First-principles data

CoCu3 in Cmmm (ε_[100] = +2%, uniaxial) was studied in SevenNet-0 (machine-learned potential), where its energy difference ΔE with respect to the unstrained lattice equals 1.574 meV/atom and its longitudinal stress in uniaxial tension (+) or compression (−) equals 2.093 GPa.
RuAl2 in I4/mmm was studied in DFT-PBEsol, where its mean atomic volume equals 13.7 Å³ per atom.
CoAu2Cu in C2/m (at 12 GPa) was studied in DFT-PBEsol, where its DOS within ~0.2 eV of EF equals 0.981 states/eV per atom, its DOS spin polarization near EF equals -71.05 % and its maximum local spin moment equals 1.614 μB.
Within DFT-PBEsol, GeSi2O6 in C2 (ε_[001] = +2.4%, uniaxial) is found to have a mean atomic volume of 13.3 Å³ per atom.
Ga3As2Sb in Imm2 was studied in HSE06@PBE, where its calculated Eg equals 0.75 eV.
δ3-MoN (biaxially strained by +1% in the (0001) plane) was studied in DFT-PBE, where its DOS within ~0.4 eV of EF equals 0.404 states/eV per atom, its energy difference ΔE with respect to the unstrained lattice equals 3.565 meV/atom and its mean in-plane stress σ∥ (positive = tensile) equals 5.427 GPa.
Within DFT-PBE, GeSnO3 in I4/m (at 0.5 GPa) is found to have a mean atomic volume of 17.0 Å³ per atom.
In6NP5 in C222 was studied in GFN1-xTB (tight binding) (remark: without LO-TO splitting), where its highest-frequency Γ mode without LO–TO splitting equals 387 cm^-1.
Within rev-vdW-DF2, W4SSe6Te in Cm (biaxially strained by -2.25% in the (100) plane) (remark: doubtful) is found to have a CBM effective mass of 0.45 m_e.
Within DFT (LDA), Hg2TeS in R-3m is found to have a mean atomic volume of 23.0 Å³ per atom.
Within PBE+D3(BJ), Bi3InS3Se3 in R3m is found to have a hole effective mass mh* harmonically averaged over directions of 0.584 m_e.
Within DFT (LDA), In4Sb3P in P-43m is found to have a VRH shear modulus G of 23.51 GPa, a Young's modulus (Voigt–Reuss–Hill average) of 61.16 GPa, a C11 of 72.44 GPa, a C12 of 40.52 GPa, a C44 of 30.48 GPa and a ν (Hill average) of 0.301.
Within DFT-PBE, W3Fe2C in P4132 is found to have a maximum local spin moment of 2.050 μB.
Within DFT-PBEsol, PbSrZr2O6 in P4/mmm is found to have a mean atomic volume of 14.2 Å³ per atom.
YInAlN3 in P3m1 ((0001)-plane biaxial strain: -3%, cell clamped out of plane) was studied in DFT (r2SCAN), where its calculated direct gap Eg,dir equals 2.138 eV.
Within DFT-PBE, Li2Co6Pd2In3 in P63/mmc is found to have a formation energy per atom of 0.01 eV/atom.